Formula, Symmetry, Case, measured, Functional, Density of electronic states g(E) within roughly 0.2 eV on either side of the Fermi level [states/eV per atom], Spin polarisation in the vicinity of the Fermi level [%], Highest spin magnetic moment among all atomic sites [μB]
Sr2Fe2O5, P4/mmm, spins alternating (100) planes, "Sr2Fe2O5 (Pnma): ordered moment = 4.5 μB (for Fe, 77 K)", DFT (PBEsol), 0.285, -54.23, 4.085